Calculated properties

Within binary-encounter-Bethe (BEB) theory on G0W0 levels//ωB97X-D3(BJ), gaseous Hf(NEt2) (name: (diethylamido)hafnium) (remark: not checked against measurements) is found to have a total electron-impact ionization cross section at 8 eV of 1.57 Å², a total electron-impact ionization cross section at 10 eV of 3.32 Å², a total electron-impact ionization cross section at 12 eV of 4.90 Å², a total electron-impact ionization cross section at 15 eV of 7.44 Å², a total electron-impact ionization cross section at 20 eV of 11.9 Å² and a total electron-impact ionization cross section at 30 eV of 17.5 Å². Within B2GP-PLYP-D3(BJ)//ωB97X-D3(BJ), the gas-phase dissociation Hf(OMe)4(OMe2) → Hf(OMe)4 + Me2O (remark: not checked against measurements) is found to have a BDE at 0 K of 0.52 eV. Within rev-vdW-DF2, the band of the antisymmetric deformation of CH3 bonded to C (8 modes per cell) at the reacting site after the step SiH3(NiPr2) → SiH3* + NiPr2* on Ru(0001) with no preadsorbed species (simulation cell of 1.0 nm²) (remark: such values missed their lab check in r2SCAN+rVV10; the product may have lower forms) is found to have an intensity-weighted ⟨ν̃_harm⟩ of 1417 1/cm. gaseous Al(SiH3)2 (name: bis(silyl)aluminium) was studied in G0W0@ωB97X-D3(BJ)//ωB97X-D3(BJ) (remark: not checked against measurements), where its vertical ionization energy from occupied level 1 (counted from the HOMO, degenerate levels as one) equals 7.5 eV, its vertical ionization energy from occupied level 2 (counted from the HOMO, degenerate levels as one) equals 9.2 eV, its vertical ionization energy from occupied level 3 (counted from the HOMO, degenerate levels as one) equals 9.5 eV, its vertical ionization energy from occupied level 4 (counted from the HOMO, degenerate levels as one) equals 12.3 eV, its vertical ionization energy from occupied level 5 (counted from the HOMO, degenerate levels as one) equals 12.4 eV and its vertical ionization energy from occupied level 6 (counted from the HOMO, degenerate levels as one) equals 12.4 eV. the dissociation of adsorbed Al(CH3CH(CH2)CH3)2I into adsorbed Al(CH3CH(CH2)CH3)2 and I on Al-terminated Al3Ti(110) was studied in optB88-vdW//rev-vdW-DF2 (remark: the same calculation in rev-vdW-DF2 missed its lab check; no saddle, as the path falls straight to the products; further bonds break past the saddle), where its top of the proposed energy profile, referenced to the adsorbed reactant equals 0.01 eV. Within rev-vdW-DF2, the band of the Si-F stretch of F bonded to Si (one mode per cell) at the reacting site before the step F* + SiF3* → SiF4 (earlier: SiF4 dissociates at its bond to F) on Mo(110) with no preadsorbed species (simulation cell of 1.1 nm²) (remark: not checked against measurements) is found to have a surface-normal component of the infrared intensity per cell of 86 km/mol. Within r2SCAN, polar orthorhombic (Pca21) Hf0.5Zr0.5O2 with Ca on 6.25% of the cation sites and Ta on 12.5% of the cation sites (stress-free, one quasi-random Hf13Zr13Ta4Ca2O64 cell, single domain, axis 1 the long one and 3 along the polarization as counted from fluorite) (remark: not checked against measurements) is found to have an elastic modulus C44 of 85 GPa, an elastic modulus C55 of 79 GPa and an elastic modulus C66 of 120 GPa. Within ωB97M-V/C-PCM//B3LYP-D4, Si–O bond cleavage in the low-k organosilicate cluster model Si(OSiH3)(CH3)2–OSiH3 by HF2⁻ with NH4⁺ in aqueous solution (3 additional explicit water molecules, 1 M preassociated etchant, alternative associative pathway, not the lowest path found) (remark: this method missed its lab check) is found to have a Δ‡G at 25 °C (greatest increase from the reactants or any preceding local minimum) of 92.3 kJ mol⁻¹. Within HSE06 on r2SCAN geometries, a Ga atom (bonded to 4 O at 1.82 to 1.95 Å) in gallium zinc oxide (amorphous, 1 Ga per 5 Zn) (melt-quench model no. 3, without defects) (remark: such values missed their lab check; a learned potential made the glass) is found to have a ⁷¹Ga C_Q of 23.2 MHz. Aluminum incorporated on the zinc sublattice in zinc-blende ZnSe in F-43m, No. 216 (q = +1, defect density 1×10²⁰ cm⁻³, without phonon-carrier scattering) was studied in PBEsol (partly with r2SCAN force constants) + T-matrix and Boltzmann transport (remark: the same calculation in r2SCAN missed its lab check on dopants that give free carriers), where its lattice thermal conductivity at 300 K with defect scattering from the mass difference only equals 17.2 W/mK. Within r2SCAN, an O atom (neighbours Zn at 1.94 Å (which has 4 O), In at 2.05 Å (4 O), In at 2.12 Å (5 O); 2.82 Å from the defect) at an O vacancy with one H 3.2 Å away (charge 0; as H on metal; the missing O was bonded to 2 Ga and 1 Zn; the metals nearest to the vacant site are Ga at 1.8 Å, In at 1.9 Å, Zn at 1.9 Å, Ga at 3.2 Å and Ga at 3.3 Å) in amorphous In-Ga-Zn oxide (In:Ga:Zn = 2:1:1) (remark: a learned potential made the glass; this form is never the stable one in HSE06) is found to have a s-channel spin population in the atom's projector augmented-wave sphere of 0.008 electrons and a n_p↑ − n_p↓ within the atomic PAW sphere of 0.085 electrons. an isolated Ru adatom at a close-packed step edge of Pt(100) was studied in PBEsol (remark: the same calculation in r2SCAN+rVV10 missed its lab check on barriers), where its migration barrier on the upper terrace, by hopping equals 1.307 eV, its activation energy for adatom hopping along the foot of the step equals 0.952 eV, its E_a for step descent by hopping (initial state at the upper step edge) equals 1.447 eV, its step-edge (Ehrlich–Schwoebel) barrier for interlayer hopping, descent saddle minus terrace saddle equals 0.189 eV, its activation energy for step descent via the exchange mechanism, starting at the upper edge equals 0.500 eV and its Ehrlich-Schwoebel (ES) barrier, exchange mechanism, as descent saddle minus terrace saddle equals -0.758 eV. gaseous Mo(NMe2) (name: (dimethylamido)molybdenum) was studied in binary-encounter-Bethe (BEB) theory on G0W0 levels//ωB97X-D3(BJ) (remark: not checked against measurements), where its maximum of the total ionization cross section σ_ion(E) for electron collisions equals 16.5 Å² and its electron kinetic energy at the ionisation cross-section peak (E_peak) equals 66 eV. Within PBE0-D3(BJ)//ωB97X-D3(BJ), the gas-phase abstraction Ti(CH3CH(CH3)O)4 + OH → Ti(CH3CH(CH3)O)3(CH3C(CH3)O) + H2O (remark: the same calculation in ωB97M-V missed its lab check on transition metals' reaction enthalpies) is found to have an enthalpy of reaction at 298 K of -119.8 kJ mol⁻¹. gaseous SiH2(OtBu) (name: (tert-butoxo)dihydridosilicon) was studied in binary-encounter-Bethe (BEB) theory on Hartree-Fock orbitals with an ωB97M-V threshold (remark: this method missed its lab check), where its maximum of the total ionization cross section σ_ion(E) for electron collisions equals 15.5 Å². Si3H8* → SiH3SiHSiH3* + H* on the Si-terminated NbSi2(10-12) surface with 7.8 CH3/nm² preadsorbed (A = 1.53 nm²) was studied in rev-vdW-DF2 (remark: this method missed its lab check on clean surfaces' barriers; the barrier may be too high, as the path starts above the reactants' lowest state; the surface itself rearranges; the layer rearranges into a higher form than its reference, and a lower one may exist; may include a further rebuilding of the surface), where its transition-state level on the energy profile, with the gas-phase reactant as zero equals 1.03 eV. Tm-doped monoclinic Hf0.5Zr0.5O2 (P21/c) with Tm on 12.5% of cation sites and charge-compensating vacancies on 3.12% of O sites (cell and ions relaxed to zero stress, single Hf14Zr14Tm4O62 SQS cell) was studied in r2SCAN+rVV10, where its average low-frequency dielectric constant at constant strain equals 18.0, its lowest principal clamped static permittivity ε^S equals 15.5, its intermediate principal static κ at fixed strain equals 18.4 and its highest principal component of the static clamped-strain permittivity equals 20.0. a nitrogen dangling bond with two Si neighbours and one Ga neighbour plus an added H atom, near the interface of Si3N4 grown on the polar faces of GaN (1.3 Å into amorphous Si3N4 from interface 1 (Ga face, (0001), of GaN)) was studied in r2SCAN (remark: one site in one model; a lower structure may be missing; a form with H as a separate proton is probably lower; not checked against measurements), where its energy gained by binding H, relative to interstitial H 1.8 Å into a-Si3N4, for E_F at the GaN valence-band edge equals -1.07 eV. Within PBEsol, the band of the bend of OH bonded to two Zn (the 3rd highest in wavenumber of 3 such; one mode per cell) at the reacting site before the step O-MoO2Cl* + H2O → O-MoO2(OH)* + HCl (earlier: MoO2Cl2 binds at O-H and loses Cl as HCl) on a-InGaZnO4 (6.9 OH/nm²) (simulation cell of 1.2 nm²) (remark: not checked against measurements; one small patch, and a learned potential made the glass) is found to have a surface-normal component of the infrared intensity per cell of 14 km/mol. Within r2SCAN, one C atom captured by the B monovacancy in titanium diboride in P6/mmm, No. 191 (remark: not checked against measurements) is found to have a log₁₀ c_v for 50% C trapping at 100 °C (c_v in vacancies per host atom) of -107.7, a log₁₀ c_v for 50% C trapping at 400 °C (c_v in vacancies per host atom) of -59.5 and a log₁₀ c_v for 50% C trapping at 800 °C (c_v in vacancies per host atom) of -37.1. Within CCSD(T)//ωB97X-D3(BJ), the gas-phase dissociative ionization e⁻ + FeCp(NH2) → Fe(NH2)⁺ + Cp + 2 e⁻ (remark: not checked against measurements) is found to have a thermodynamic energy threshold E_thr at 0 K of 11.11 eV. Within LAK on r2SCAN geometries, a Ga atom (bonded to 4 O; 2.86 Å from the defect) at interstitial H (charge -1; as H on metal; nearest metals Ga at 1.5 Å, Ga at 2.5 Å, Ga at 2.8 Å, Ga at 2.9 Å and Ga at 2.9 Å) in gallium zinc oxide (amorphous, 5 Ga per 1 Zn) (remark: such values missed their lab check; a learned potential made the glass; usually not the lowest form at this charge; includes a lasting rearrangement of the glass) is found to have a ⁷¹Ga C_Q of 11.9 MHz. Within rev-vdW-DF2//r2SCAN+rVV10, the etch step *Ga + *NH2 + HF(g) → *Ga-F + NH3(g) (HF turning NH2 into NH3; once the site has reacted with 1 HF) on (10-10) face of GaN with one F adsorbed on each topmost Ga site and one H on each topmost N site (in-plane cell area of 0.99 nm²) (remark: not checked against measurements; a higher saddle may lie on the way; the saddle covers only a later part of the step; the saddle covers only part of the step) is found to have a reverse activation energy relative to the adsorbed products of 1.16 eV. a bilayer of HfSSe (Se-Hf-S from the bottom) on HfSSe (S-Hf-Se from the bottom) in AbC BcA stacking (stacking listed bottom to top, anions in uppercase) was studied in optB86b-vdW (remark: not checked against measurements; sensitive to the choice of valence shells), where its interlayer sliding energy measured from the AbC AbC registry equals 27.79 meV per unit cell and its d_int (distance between the layers' facing atomic planes) equals 3.203 Å.